DFT results

1. a-SiO₂ (4.1 OH/nm²), reaction O-H* + Ru(cymene)(chd) → O-Ru(chd)(cymene·H)* (Ru(cymene)(chd) = (1,3-cyclohexadiene)(p-cymene)ruthenium) at a full inhibitor layer of acetic acid (bound by AcOH + OH* → C2H3O2* + H2O; 3.4 per nm²), less one molecule per cell,, 1.45 nm² cell, gas at 10 Pa: transition-state theory on r²SCAN+rVV10 (remark: not checked against measurements; an unconfirmed saddle; one patch of a glass that a learned potential made; the slab has a lower form; with estimated vibrations) log10 of the prefactor of the reaction from the adsorbed state in s⁻¹ (250 °C) 12.2, log10 of the rate constant of the reaction from the adsorbed state in s⁻¹ (250 °C) -6.1
2. amorphous 3:2:1 indium-gallium-zinc oxide, O atom (bonded to 3 In and 1 Ga; 2.63 Å from the defect) at an O vacancy holding one H (charge -1; as H on metal; the missing O was bonded to 2 In and 2 Ga; nearest metals In at 2.0 Å, In at 2.3 Å, Ga at 2.3 Å, Ga at 2.3 Å and In at 2.9 Å): HSE06 on r²SCAN geometries (remark: such values missed their lab check; a learned potential made the glass; it may ionize in a larger cell; metals trap two of the electrons, and in HSE06 such forms are almost never as stable as charge +1) quadrupole coupling C_Q of ¹⁷O 2.28 MHz
3. H at an interstitial site in a-InGaZnO₄, 168-atom sample no. 2, Fermi level at the conduction band minimum, against ½H2: DD-PBE0 (remark: a learned potential made the glass; not checked against measurements) formation energy at the most stable site (charge +1) -0.51 eV, formation energy at the most stable site (charge -1, counting only the hydride at -1) 0.28 eV, formation energy at the most stable site (charge -1, as a hydroxyl beside two trapped electrons) 0.13 eV
4. layered hexagonal (held flat) AlN with Ga on 33.3% of the cation sites, stress-free, one quasi-random Al32Ga16N48 cell: r²SCAN+rVV10 (remark: not checked against measurements) energy relative to the wurtzite phase 347.7 meV per formula unit
5. vapor-phase conversion of Ru(CO)₄ into RuHCl(CO)₄ via HCl oxidative addition: transition-state theory with Eckart tunneling on PW6B95-D3(BJ)//ωB97X-D3(BJ) (remark: the same calculation in ωB97M-V missed its lab check on rates; part of the path wasn't followed, so the barrier may be higher; overstated, as the saddle lies below the reactants; may be far slower at low pressure) log10 of the rate constant in cm³ molecule⁻¹ s⁻¹ (100 °C, high-pressure limit) -13.0, log10 of the rate constant in cm³ molecule⁻¹ s⁻¹ (200 °C, high-pressure limit) -13.1, log10 of the rate constant in cm³ molecule⁻¹ s⁻¹ (300 °C, high-pressure limit) -13.1, log10 of the rate constant in cm³ molecule⁻¹ s⁻¹ (400 °C, high-pressure limit) -13.1
6. gas-phase reaction SiMe3 → SiMe2 + Me: r²SCAN-D4//PBE0-D3(BJ) bond dissociation enthalpy at 298 K 278.5 kJ/mol
7. isolated slab with 6 metal-atom layers built from bulk ferroelectric Pca21 ZrO₂ in the (010) orientation, polar axis c, with 2 NH3 taken up on each face per 27 Å² cell: HSE06 on r²SCAN+rVV10 geometries (remark: not checked against measurements; sensitive to the arrangement of H) magnitude of the difference between its faces' vacuum levels 0.01 eV, change in ionisation energy from the bare film (from the bulk band edge, mean of both faces) -2.37 eV
8. bixbyite indium oxide (Ia3̄), fluorine interstitial paired with the fluorine interstitial, charge -1, spin 1/2, about C1 symmetry, nucleus: F with 2 In at 2.12 to 2.16 Å and 1 O at 2.31 Å, part of the defect, 2.31 Å from the atom with the most spin: HSE06 (remark: in a test radical the isotropic part was over 25% off the all-electron value) isotropic ¹⁹F hyperfine coupling a 110 MHz, axial ¹⁹F hyperfine coupling b (A∥ = a + 2b) 117 MHz
9. amorphous gallium zinc oxide with an atomic Ga:Zn ratio of 1:2, O atom (bonded to 1 Ga and 3 Zn; 3.38 Å from the defect) at interstitial H (charge -1; as a hydroxyl; nearest metals Ga at 2.3 Å, Zn at 2.3 Å, Zn at 2.4 Å, Zn at 2.6 Å and Zn at 2.7 Å): r²SCAN (remark: such values missed their lab check; a learned potential made the glass; metals trap two of the electrons, and in HSE06 such forms are almost never as stable as charge +1; includes a lasting rearrangement of the glass) quadrupole coupling C_Q of ¹⁷O 2.09 MHz, field-gradient asymmetry η 0.71
10. gaseous AlF(NH2)2, name: diamidofluoroaluminium: ωB97M-V//ωB97X-D3(BJ) (remark: the ion is at best metastable) Al 3p share of the extra electron's orbital in the relaxed anion 27 %, Al 3s share of the extra electron's orbital in the relaxed anion 27 %, N 2p share of the extra electron's orbital in the relaxed anion 11 %, share of the extra electron's orbital in the relaxed anion that lies outside the free atoms' occupied shells 26 %, root-mean-square radius of the extra electron's orbital in the relaxed anion 2.7 Å
11. gaseous (CH2SiCl2)2⁻, doublet, anion of: 1,1,3,3-tetrachloro-1,3-disilacyclobutane: ωB97X-D3(BJ) least positive Hirshfeld charge on one Cl atom -0.32 e, most positive Hirshfeld charge on one Cl atom -0.17 e, least positive Hirshfeld charge on one Si atom 0.16 e, most positive Hirshfeld charge on one Si atom 0.32 e, Hirshfeld charge on each CH2 group -0.26 e, lowest Hirshfeld spin population on one Cl atom 0.01
12. Cl on the Si site at the (111) twin boundary in MnP-type NiSi, 0.88 solute atoms per nm²: LAK + Landauer transport (remark: the same calculation in r2SCAN missed its lab check on pure metals' clean boundaries; may not be converged) specific resistance added to the clean boundary's 0.18 fΩ m², specific resistance 1.81 fΩ m², mean electron reflection probability 52.3 %, Landauer conductance per area 0.2892 ×10¹⁵ S/m²
13. clean (100) surface of TiN, reaction [C6H6N]* + Ru(PhEt)(Et-chd) → [C6H6N]Ru(PhEt)* + Et-chd (Ru(PhEt)(Et-chd) = (1-ethyl-1,4-cyclohexadiene)(ethylbenzene)ruthenium) at a full inhibitor layer of aniline (bound by aniline → C6H6N* + ½ H2; 4.5 per nm²), less one molecule per cell,, 1.78 nm² cell, gas at 10 Pa: transition-state theory on r²SCAN+rVV10 (remark: not checked against measurements; with estimated vibrations) Arrhenius activation energy of desorption of the gaseous product (250 °C) 0.57 eV, log10 of the prefactor of desorption of the gaseous product in s⁻¹ (250 °C) 14.5, log10 of the rate constant of desorption of the gaseous product in s⁻¹ (250 °C) 9.0
14. H-precovered Si₀.₇₅Ge₀.₂₅(001)-(2×1), reaction site excepted, under −1.0% epitaxial strain to match Si, reaction Ge2H6(g) → GeH3* + GeH3* (dissociative adsorption; GeH3 goes to the Ge atom and GeH3 to the Si atom) at the two atoms of one dimer (bare Si and bare Ge), 2.36 nm² cell: RPBE//r²SCAN+rVV10 (remark: r2SCAN+rVV10 missed its lab check on barriers; one random arrangement of the alloy; other bonds change too; the product isn't quite the equation's) reverse barrier 1.05 eV
15. amorphous 1:3:2 indium-gallium-zinc oxide, O atom (neighbours Ga at 1.82 Å (which has 4 O), Zn at 1.98 Å (5 O), In at 2.05 Å (5 O)), defect-free, quenched sample 3, 1 eV broadening, energy scale calibrated to ZnO's measured peak: r²SCAN with half a core hole (remark: such values missed their lab check; a learned potential made the glass) onset of the O K-edge absorption (where the cross-section reaches 0.25 Mb) 532.04 eV, centroid of the O K-edge absorption (over 528 to 548 eV) 538.92 eV, peak energy of the O K-edge absorption (1st of 4 peaks) 535.6 eV, peak energy of the O K-edge absorption (2nd of 4 peaks) 537.6 eV, peak energy of the O K-edge absorption (3rd of 4 peaks) 543.1 eV, peak energy of the O K-edge absorption (4th of 4 peaks) 546.7 eV
16. amorphous 1:4:1 indium-gallium-zinc oxide, O atom (bonded to 1 In, 1 Ga and 2 Zn at 1.84 to 2.17 Å), defect-free, quenched sample 1: r²SCAN (remark: such values missed their lab check; a learned potential made the glass) quadrupole coupling C_Q of ¹⁷O -3.23 MHz, field-gradient asymmetry η 0.57
17. polar orthorhombic (Pca21) ZrO2 with Ge on 6.25% of the cation sites, (001) film at 0% biaxial strain, one quasi-random Zr30Ge2O64 cell: HSE06 on r²SCAN+rVV10 geometries (remark: not checked against measurements) calculated band gap (counting any defect levels) 5.4 eV
18. gas-phase reaction ZnFCl → ZnF + Cl: PBE0-D3(BJ) Zn-Cl distance to the leaving ligand in the reactant 2.055 Å, total Wiberg-Mayer bond order to the leaving ligand 0.56, relaxed force constant of the bond that breaks 282 N/m, Bader charge on the leaving ligand in the reactant -0.54 e, electronic dissociation energy to unrelaxed fragments 429 kJ/mol
19. bare Mo(110) surface, MoO2Cl2 adsorbed on a full inhibitor layer of butanal (bound by butanal → C4H7O* + ½ H2; 5.9 per nm²), less one molecule per cell,, 1.54 nm² cell: transition-state theory on rev-vdW-DF2//r²SCAN+rVV10 (remark: not checked against measurements; the adsorbed precursor is ionized, so this holds only at about one per cell; with estimated vibrations) Arrhenius activation energy of molecular desorption (400 °C) 0.49 eV, log10 of the rate constant of molecular desorption in s⁻¹ (250 °C) 11.7, log10 of the rate constant of molecular desorption in s⁻¹ (400 °C) 12.7
20. O atom loss from gaseous CoOF to form CoF: PBE0-D3(BJ)//ωB97X-D3(BJ) (remark: not checked against measurements; a ground state's spin is unsure) bond dissociation energy at 0 K 4.38 eV
21. H-covered Si(111), reaction Si2H6(g) + H* → Si2H5* + H2(g) (exchange with a surface group; the molecule's Si atom gives one of its own H atoms to the leaving group, and takes the surface's) at a surface Si atom, 1.15 nm² cell: r²SCAN+rVV10 (remark: not checked against measurements) adsorption energy before reaction (negative if bound) -0.20 eV, reaction energy (from the separated reactants to the separated products) -0.29 eV, reaction energy (from the separated reactants to the adsorbed products, before desorption) -0.32 eV, desorption energy of the gaseous product 0.03 eV
22. gas-phase ion-pair dissociation e⁻ + AlH₂(OH₂) → AlH(OH₂)⁺ + H⁻ + e⁻: r²SCAN-D4//ωB97X-D3(BJ) (remark: not checked against measurements) thermochemical threshold energy at 0 K 8.45 eV
23. gas-phase reaction HfCpCl3 + SiF(OH)(OSiH3)2 → Hf(OSiF(OSiH3)2)CpCl2 + HCl, second reactant: a molecular model of a silanol beside a fluoride; surface modeled: silica: PBE0-D3(BJ)//ωB97X-D3(BJ) (remark: not checked against measurements) reaction enthalpy at 298 K -4.4 kJ/mol
24. Si–O bond cleavage in Si(OSiH₃)F₂-OSiH₃ (SiO₂ cluster model) by HO₂⁻ in aqueous solution with the anion's O–O bond left intact, 3 further explicit waters, etchant at 1 mol/L, an alternative to the lowest path found, associative path: ωB97M-V/SMD//B3LYP-D4 (remark: this method missed its lab check; rough, as a constrained structure stands in for a saddle) Gibbs energy barrier at 25 °C (largest rise from the reactants or any minimum reached first) 74.1 kJ/mol
25. an adlayer of atomic C on Si-terminated tetragonal WSi2(112), 1.24 nm² cell: optB88-vdW//rev-vdW-DF2 (remark: not checked against measurements; the surface itself rearranges; lies above a mixture of thinner and denser layers in rev-vdW-DF2) mean formation energy per adsorbate (4.8 per nm², against CH4(g) and H2(g)) 2.15 eV, mean formation energy per adsorbate (7.2 per nm², against CH4(g) and H2(g)) 2.16 eV
26. single interstitial Al atom in a-SnO₂, Fermi level at mid-gap: r²SCAN (remark: not checked against measurements; a learned potential made the glass) most stable charge state 3 e
27. gas-phase reaction MoMeCl5 → MoCl5 + Me: ωB97M-V//PBE0-D3(BJ) bond dissociation enthalpy at 298 K 36.9 kJ/mol, Gibbs energy of reaction at 298 K and 1 bar -11 kJ/mol, Gibbs energy of reaction at 500 K and 1 bar -43 kJ/mol, Gibbs energy of reaction at 700 K and 1 bar -75 kJ/mol
28. entrance-channel complex of the gas-phase MoOF₄ + Si(O)(OSiH₃)₂ → MoO(OSiF(OSiH₃)₂)F₃ reaction, singlet; second reactant: a molecular model of a silanone, which is an Si=O; surface modeled: silica: ωB97X-D3(BJ) (ωB97X-V for some structures) entropy at 298 K and 1 bar relative to the separated reactants -179.4 J/(mol K)
29. tellurium-doped 3C-SiC (F-43m) with [Te_C] = 7.6×10²⁰ cm⁻³ (1.56% of that sublattice), periodic array of neutral dopants, at the undoped r2SCAN lattice, no spin-orbit coupling: TASK on r²SCAN geometries (remark: the same calculation in HSE06 missed its lab check; the Fermi level is uncertain) Fermi level above the valence band edge 2.327 eV
30. Pca2₁ ZrO₂ with Gd on 12.5% and Nb on 12.5% of the cation sites, stress-free, one quasi-random Zr24Gd4Nb4O64 cell, single domain, axis 1 the long one and 3 along the polarization as counted from fluorite: r²SCAN+rVV10 (remark: not checked against measurements) elastic constant C44 79 GPa, elastic constant C55 74 GPa, elastic constant C66 113 GPa
31. amorphous gallium zinc oxide with an atomic Ga:Zn ratio of 1:1, O atom (bonded to 2 Ga and 1 Zn; 3.27 Å from the defect) at an O vacancy (charge +2; the missing O was bonded to 1 Ga and 2 Zn; nearest metals Ga at 1.8 Å, Zn at 2.1 Å, Zn at 2.2 Å, Ga at 3.2 Å and Zn at 3.5 Å): HSE06 on r²SCAN geometries (remark: such values missed their lab check; a learned potential made the glass; the sign means little, as η is near 1) quadrupole coupling C_Q of ¹⁷O -5.05 MHz
32. gallium antimonide (F4̄3m), interstitial H at the (110) antiphase boundary, charge +1: r²SCAN (remark: not checked against measurements) segregation energy (on the lowest site in the fault, negative if bound) -0.666 eV